DFT (LDA) run on monoclinic Zn9Hf2Sc(100) in C2/m, 12.5 Å film (remark: doubtful: it includes the strain energy of another functional's geometry) finished: surface formation energy = 2.10 J/m2
DFT (r2SCAN) run on orthorhombic CoZnAg4Ba4O4Se4 in Cmmm finished: mean Zn–neighbor distance (4 nearest neighbors) = 2.112 Å
N12 run on Ni4SrP2, (001)-oriented film, about 9 Å thick (on the ordered crystal's own axes) finished: average DOS within approximately ±0.2 eV of the Fermi level = 0.901 states/eV per atom
DFT (r2SCAN) run on HgZn4S2Te3 in R3m finished: ΔHf = -0.55 eV/atom
DFT-PBEsol run on monoclinic SnPbSTe(010) in P2_1/m, 6.5 Å film finished: surface formation energy = 0.43 J/m2
DFT (r2SCAN) run on Al3NiTi2, (10-10)-oriented film, about 9 Å thick (on the ordered crystal's own axes), with Pt for the outermost Al (remark: doubtful) finished: work function = 4.11 eV
hybrid DFT (HSE06) run on YAu2Ga2 in P4/nmm, (100) surface, 10.6 Å film finished: calculated E_gap = 0.00 eV
BLYP+D3 run on orthorhombic silver thioarsenate (Ag3AsS4) in Pmn2_1 (remark: doubtful: it includes the strain energy of another functional's geometry) finished: ΔHf = -0.22 eV/atom
r2SCAN+rVV10 run on tetragonal NiRuHfSi2(100) in I-4m2, 7.6 Å film finished: calculated E_gap = 0.00 eV
DFT (r2SCAN) run on hafnium pentatelluride (HfTe5), ultrathin sheet finished: VBM depth below vacuum = 4.98 eV
r2SCAN+rVV10 run on trigonal ZrAgKF6 in P312, neutral H_i center, 27-atom cell, from the pure elements (remark: doubtful: it includes the strain energy of another functional's geometry) finished: formation enthalpy = 1.14 eV
MACE-MPA-0 (machine-learned potential) run on orthorhombic Zn2Ni9Co3Ru2 in Fmm2 finished: ΔHf = 0.01 eV/atom
EAM (force field) run on monoclinic Pd3Pt2Fe4 in C2/m (remark: without LO-TO splitting) finished: highest phonon wavenumber at q = 0 (without LO–TO splitting) = 236 1/cm
DFT (r2SCAN) run on orthorhombic PbGe2Se3 in Cmcm (remark: doubtful: the cell and its end members may not have kept one structure) finished: enthalpy of mixing ΔH_mix from the P63/mmc end members PbSe and GeSe = 21.10 meV atom⁻¹
DFT-PBEsol run on tetragonal Cu15Ni4Rh in P4/mmm finished: C33 = 223.3 GPa, C44 = 95.37 GPa, polycrystalline Poisson's ratio ν (Hill average) = 0.359
DFT (r2SCAN) run on orthorhombic SnAl6In2Sb7 in Imm2, far pair finished: unit cell dimension a = 8.841 Å, b-axis lattice constant = 8.734 Å, lattice parameter c = 25.58 Å, shortest Sn···Sn pair distance d_min = 7.546 Å